Simulation summary

Q: What does PBEsol give for Cu1 Na2 P1 (Cmcm, no. 63)?
A: The electron band mass is 0.24 m_0.

Task: estimate the PBE+D3(BJ) result for Mg1 O6 Sn5 (Pm, no. 6) (at 7.5 GPa) (remark: doubtful: the gap is so narrow that the bands may be inverted).
Answer: electron band mass 0.46 m_0